Calculations on H* on Mo(321) with 5.4 pre-adsorbed C* per nm² (surface cell area 1.11 nm²) with r2SCAN+rVV10//rev-vdW-DF2 (remark: the same calculation in rev-vdW-DF2 missed its lab check on clean surfaces; the surface itself rearranges; the layer rearranges into a lower form than its reference; the layer has a lower arrangement that the search missed) yield a formation energy (against H2(g)) of -1.18 eV and a change in adsorption energy from the clean surface (positive if weaker) of -0.29 eV.